DFT results

Q: What does DD-RSH-CAM give for a $\mathrm{V_{O}}$ center in Ba$_5$SrO$_6$ [C2/m, No. 12] (on the 8j site with fractional coordinates 0.24, 0.34, 0.74) (remark: further charges may be stable)?
A: The (+2/+1) thermodynamic transition level above the valence band edge is 3.23 eV and the (+2/+1) thermodynamic transition level below the conduction band edge is 1.55 eV.

Q: What does r²SCAN give for Fe$_2$Rh$_4$ZnGa(001) [P4/mmm, No. 123] (terminated by a half-occupied layer of FeZn, with 2 Rh beneath)?
A: The magnetic moment within the atomic spheres of the uppermost Fe atoms is 3.45 Bohr magnetons and the magnetic moment within the atomic spheres of the uppermost Rh atoms is 0.68 Bohr magnetons.

Q: What does r²SCAN give for a random substitutional alloy of Gd$_{1.25}$La$_{0.75}$O$_3$ [Ia-3, No. 206]?
A: The mean atomic volume is 16.7 Å^3/atom.

Task: estimate the r²SCAN result for the (010) surface of epsilon-Cu3Sn [Cmcm] (ending in Sn over Cu, 2 Cu, 2 Cu, Cu, Sn, Sn, Cu, 2 Cu, 2 Cu and Cu).
Answer: azimuthally averaged tensile surface stress 2.3 N/m